Computed values

According to MS-PBEl, Lu2NiIrAl4 [Amm2] (+3% biaxial strain in the (010) plane) has a density of states within about 0.2 eV of the Fermi energy of 0.492 states/eV per atom.
According to HISS, Nb2Se3 [P2_1/m, #11] ([001], [010] shear strain component = +1.5%) has a density of states within about 0.2 eV of the Fermi energy of 0.236 states/eV per atom, a ΔE vs. the undeformed cell of 0.790 meV/atom and a shear stress τ of 0.821 GPa.